{"compound": "Ga₄BNP₄", "space_group": "R3m", "method": "r2SCAN", "remark": "without LO-TO splitting", "highest optical phonon frequency at Γ [cm^-1]": 723}
{"compound": "AlB2-type ZrB2", "space_group": "P6/mmm", "system": "-2.4% uniaxial strain along [1-100], other dimensions held", "method": "PBEsol", "density of states within about 0.2 eV of the Fermi energy [states/eV per atom]": 0.096, "total energy per atom referenced to zero strain [meV per atom]": 11.24, "longitudinal stress in uniaxial tension (+) or compression (−) [GPa]": -15.25}
{"compound": "Al₂Ge₄O₁₁", "space_group": "P1̄", "system": "keeping the Al₂Si₄O₁₁ lattice", "method": "HSE06+D3(BJ)", "calculated band gap Eg [eV]": 4.28}
{"compound": "Sc₂PbTiO₆", "space_group": "R3", "method": "SevenNet-0 (machine-learned potential)", "remark": "without LO-TO splitting", "highest optical phonon frequency at Γ [cm^-1]": 640}
{"compound": "KGaSiS₄", "space_group": "I4̄", "method": "r2SCAN", "mass per unit volume [g/cm³]": 2.521, "average nearest-neighbor distance [angstrom]": 2.294, "unit cell dimension a [angstrom]": 6.518, "lattice constant c [angstrom]": 8.222, "mean Si-site bond distance (CN = 4) [angstrom]": 2.136}
{"compound": "AlB2P3", "space_group": "P3m1", "system": "+1.5% uniaxial strain along [0001]", "method": "PET-OMat-S (machine-learned potential)", "V/N [Å³/atom]": 14.6}
{"compound": "NaBe4As3", "space_group": "P4/mmm", "method": "HSE06", "calculated band gap Eg [eV]": 0.77}
{"compound": "Si2CN4", "space_group": "Aea2", "system": "+1% biaxial strain in the (001) plane, other dimensions held", "method": "SCAN0", "calculated band gap Eg [eV]": 6.85}
{"compound": "ScAlCO", "space_group": "P6₃mc", "method": "HSE12s", "calculated minimum direct energy gap [eV]": 3.542}
{"compound": "Cu3Au-type Pt₃Sn", "system": "under biaxial strain of -1% in the (001) plane", "method": "PBEsol", "density of states within about 0.2 eV of the Fermi energy [states/eV per atom]": 0.301, "⟨vF⟩ [10⁵ m/s]": 3.199, "total energy per atom referenced to zero strain [meV per atom]": 2.604, "average in-plane stress (σxx + σyy)/2 (tensile > 0) [GPa]": -2.664}
{"compound": "Eu₂FeH₆", "space_group": "Fm3̄m", "system": "under biaxial strain of -0.5% in the (001) plane", "method": "LC-ωPBE", "V/N [Å³/atom]": 10.7}
{"compound": "BaZnGe", "space_group": "P6₃/mmc", "system": "keeping the CaZnGe lattice", "method": "PBEsol", "lowest optical phonon frequency at Γ (imaginary shown as negative) [cm^-1]": -45.30}
{"compound": "RuGe₂Al₆", "space_group": "P6̄2m", "method": "HSEsol", "calculated band gap Eg [eV]": 0.00}
{"compound": "Ba₃Ca₃Se₅S", "space_group": "Cm", "method": "PBEsol", "harmonic mean of the directional hole effective masses [m_0]": 0.447, "Hill-averaged shear modulus GH [GPa]": 27.13, "VRH-averaged elastic modulus E [GPa]": 68.08, "maximum zone-centre phonon frequency ω_max of the modelled cell [cm^-1]": 211.6, "ΔE_mix vs. R3̄m BaCaS₂ and R3̄m BaCaSe₂ [meV per atom]": 3.608, "Poisson's ratio from the Hill-averaged bulk and shear moduli": 0.255}
{"compound": "BiSbS₂O₆F₂", "space_group": "Pm", "method": "HSE06", "harmonic mean of the directional hole effective masses [m_0]": 1.950, "maximum zone-centre phonon frequency ω_max of the modelled cell [cm^-1]": 1048}
{"compound": "HgBr₃", "space_group": "C2", "method": "LDA", "remark": "doubtful: it includes the strain energy of another functional's geometry", "ΔEf [eV/atom]": -0.62}